Computed values

1. amorphous InGaZnO$_4$ quenched at 270 K/ps, O atom (bonded to 3 Ga; 3.95 Å from the defect) at interstitial H (charge -1; as H on metal; nearest metals Ga at 1.6 Å, Zn at 3.0 Å, In at 3.0 Å, Zn at 3.1 Å and Ga at 3.2 Å): HSE06 on r²SCAN geometries (remark: such values missed their lab check; a learned potential made the glass; usually not the lowest form at this charge; includes a lasting rearrangement of the glass) ¹⁷O quadrupole coupling C_Q (eQV_zz/h) -4.46 MHz